## lanthanum solute at the Σ3[11̄0](112) symmetrical tilt grain boundary in body-centered cubic molybdenum, most stable site, one solute atom per 0.73 nm²
DFT (r2SCAN) results
distance between the lanthanum solute and its closest molybdenum neighbor: 2.72 Å
net atomic charge of the La solute (Bader): 0.50 e
atomic volume of the La solute (Voronoi): 17.6 Å3